First-principles data

Al7As3Sb4 [R3m, no. 160] by r²SCAN (remark: without LO-TO splitting) -> highest optical phonon frequency at Γ 371 1/cm
Zn6Nb2Sc [P6/mmm, no. 191] by TM -> computed energy band gap 0.00 eV
ZrNa2As2 [P-3m1, no. 164] by M06-SX -> computed smallest direct gap 1.000 eV
InGaPSb [P21/m] by r²SCAN -> density of electronic states g(E) within roughly 0.2 eV on either side of the Fermi level 0.326 states/eV per atom
cesium borohydride [F-43m, no. 216] by DFT-LDA -> average volume per atom 14.6 Å^3/atom
SiGe2P4 [Fd-3m, no. 227] by r²SCAN -> average volume per atom 18.5 Å^3/atom
GaInTe3 [Cmc2_1, no. 36] by BEEF-vdW -> average volume per atom 35.4 Å^3/atom
Al8NiSc2 [P4/mmm, no. 123] by r²SCAN -> enthalpy of formation -0.51 eV atom⁻¹